Formula, Space group, Method, Result
Ta3WMo, C2/m, DFT (r2SCAN), width of the energy range where the principal components of Re ε differ in sign 0.00 eV
ordered Sr0.5Ca0.5Au2, Immm, DFT (r2SCAN), gold electric field gradient (V_zz) 23.4 ×10²¹ V/m²; gold electric field gradient (EFG) asymmetry parameter 0.27; unsigned quadrupole coupling constant (QCC) of Au 310 MHz; highest ν_NQR(Au) 157 MHz
Nb6VCr, I4/mmm, DFT (r2SCAN), magnetic ordering (Curie) temperature 134 K; magnetic ordering temperature in the mean-field approximation 174 K; T_CW 71 K; energy span of the magnon dispersion 118 meV
Ba2TeSe5, Cm, r2SCAN+rVV10 shifted to the HSE06 gap, direct absorption coefficient at 589 nm 36 per μm